[r2SCAN+rVV10] pseudomorphic Al on bare cubic TaN(100) (remark: this method missed its lab check on wetting; depends on the slab's thickness, as the crystal is unstable; a soft, vacancy-free slab, unlike the real crystal; the slab's layers can slide, which moves energies by 0.2 eV): energy per atom to add monolayer 1 from the unstrained bulk metal (negative if it wets) = 0.13 eV, change in surface energy from the first monolayer, against the bulk metal = 0.21 J/m², binding energy per atom of the first monolayer against free atoms (positive if bound) = 3.61 eV
[RPBE] pseudomorphic V overlayer on Al(110) (remark: the same calculation in r2SCAN+rVV10 missed its lab check on wetting): energy per atom to add monolayer 1 from the unstrained bulk metal (negative if it wets) = 0.82 eV, energy per atom to add monolayer 2 from the unstrained bulk metal = 0.28 eV, energy per atom to add monolayer 3 from the unstrained bulk metal = -0.20 eV, change in surface energy from the first monolayer, against the bulk metal = 1.12 J/m², binding energy per atom of the first monolayer against free atoms (positive if bound) = 4.02 eV, energy per atom to bury the first monolayer under the substrate's top layer = -1.04 eV
[r2SCAN+rVV10] pseudomorphic Ru overlayer on Ir(111) (remark: this method missed its lab check on wetting): energy per atom to add monolayer 1 from the unstrained bulk metal (negative if it wets) = 0.20 eV, energy per atom to add monolayer 2 from the unstrained bulk metal = -0.12 eV, energy per atom to add monolayer 3 from the unstrained bulk metal = -0.05 eV, change in surface energy from the first monolayer, against the bulk metal = 0.51 J/m², binding energy per atom of the first monolayer against free atoms (positive if bound) = 6.47 eV, energy per atom to bury the first monolayer under the substrate's top layer = -0.34 eV
[DFT-PBEsol] pseudomorphic Pt overlayer on Os(0001) (remark: the same calculation in r2SCAN+rVV10 missed its lab check on wetting): energy per atom to add monolayer 1 from the unstrained bulk metal (negative if it wets) = -0.67 eV, energy per atom to add monolayer 2 from the unstrained bulk metal = -0.01 eV, energy per atom to add monolayer 3 from the unstrained bulk metal = 0.08 eV, change in surface energy from the first monolayer, against the bulk metal = -1.66 J/m², energy per atom to bury the first monolayer under the substrate's top layer = 1.14 eV